Calculated properties

low-density non-crystalline InGaZnO4 (mass density 5.24 g/cm³), Ga atom (bonded to 4 O; 3.43 Å from the defect) at interstitial H (charge +1; as a hydroxyl; nearest metals Zn at 2.5 Å, In at 2.7 Å, Ga at 3.2 Å, Ga at 3.4 Å and Zn at 3.5 Å) by HSE06 on r2SCAN geometries (remark: such values missed their lab check; a learned potential made the glass) -> ⁷¹Ga quadrupole coupling C_Q (eQV_zz/h) 19.7 MHz